Calculated properties

According to harmonic transition-state theory on optB88-vdW//rev-vdW-DF2, the decomposition of surface-bound RuOF4 to surface-bound RuOF3 and F on Ru(0001) with 23.6 coadsorbed B atoms per nm² (periodic surface cell of 1.02 square nanometres) (remark: the same calculation in rev-vdW-DF2 missed its lab check on clean surfaces' barriers; the layer has a lower arrangement that the search missed; the search may have missed a lower arrangement of the layer; may be too fast, as any rise to the separated fragments isn't counted) has a reactive sticking coefficient at 300 °C (log10) of 0.0.
According to harmonic transition-state theory on optB88-vdW//rev-vdW-DF2, the reaction MoH2Cp2* → MoH2(cyclo[CCHCHCHCH])(Cp)* + H* on Mo(321) precovered with 10.8 O per nm² (periodic surface cell of 1.67 square nanometres) (remark: the same calculation in rev-vdW-DF2 missed its lab check on clean surfaces' barriers; the barrier may be too low, as DFT didn't follow the whole path; the path may rise further; only an estimate, as no saddle converged; may be too fast, as any rise to the separated fragments isn't counted) has a common logarithm of the reaction probability per surface collision from the gas phase at 300 °C, layer blocking not included of 0.0.